First-principles data

| Compound | Space group | Case | Theory | Remark | net spin moment [μ_B/atom] |
|---|---|---|---|---|---|
| CoPd2Ni | Pmm2 | (110) surface, 6.4 Å film | RPBE | - | 0.85 |
| double perovskite strontium nickel tungstate | I4/m | - | r2SCAN+rVV10 | not the ground state | 0.20 |